Simulation summary

We ran r2SCAN+rVV10 with HSE06 band edges on I-42d CuAlS2(110) on Pn-3m SiC2N4(110) and found that its E<sub>v</sub>(film) - E<sub>v</sub>(substrate) is 2.26 eV and its E<sub>c</sub>(film) - E<sub>c</sub>(substrate) is -0.16 eV. We ran r2SCAN+rVV10 with HSE06 band edges on the rhombohedral gallium borate (10-11)/tetragonal HgCdTe<sub>2</sub> (100) [zincblende (110)] heterointerface and found that its E<sub>v</sub>(film) - E<sub>v</sub>(substrate) is -4.16 eV and its E<sub>c</sub>(film) - E<sub>c</sub>(substrate) is 1.72 eV. We ran r2SCAN+rVV10 on the tetragonal AlInP<sub>2</sub> (112) [zincblende (110)]/cubic germanium (110) heterointerface, coincidence cell 2 (remark: not checked against measurements) and found that its E<sub>v</sub>(film) - E<sub>v</sub>(substrate) is -1.12 eV and its E<sub>c</sub>(film) - E<sub>c</sub>(substrate) is 0.32 eV. When the orthorhombic BaCu<sub>2</sub>S<sub>2</sub> (001)/orthorhombic barium zinc oxysulfide (010) heterointerface is calculated with r2SCAN+rVV10 with HSE06 band edges, the E<sub>v</sub>(film) - E<sub>v</sub>(substrate) is 1.40 eV and the E<sub>c</sub>(film) - E<sub>c</sub>(substrate) is 0.05 eV. When the tetragonal Ba<sub>3</sub>In<sub>2</sub>O<sub>6</sub> (001)/cubic neodymium nitride (100) heterointerface is calculated with r2SCAN+rVV10 with HSE06 band edges (remark: 4f levels left out), the E<sub>v</sub>(film) - E<sub>v</sub>(substrate) is -1.92 eV and the E<sub>c</sub>(film) - E<sub>c</sub>(substrate) is -0.30 eV. We ran r2SCAN+rVV10 with HSE06 band edges on P63/mmc WSe2(0001) on C2/c CaGa4O7(20-1) and found that its E<sub>v</sub>(film) - E<sub>v</sub>(substrate) is 1.02 eV and its E<sub>c</sub>(film) - E<sub>c</sub>(substrate) is -2.05 eV. We ran r2SCAN+rVV10 with HSE06 band edges on P63/mmc MoS2(0001) on Pa-3 SrN2O6(111) and found that its E<sub>v</sub>(film) - E<sub>v</sub>(substrate) is 4.20 eV and its E<sub>c</sub>(film) - E<sub>c</sub>(substrate) is -0.13 eV. When P42/mnm CoF2(100) on Pnma Ca2Ge(001) is calculated with r2SCAN+rVV10 with HSE06 band edges, the E<sub>v</sub>(film) - E<sub>v</sub>(substrate) is -2.94 eV and the E<sub>c</sub>(film) - E<sub>c</sub>(substrate) is 1.33 eV.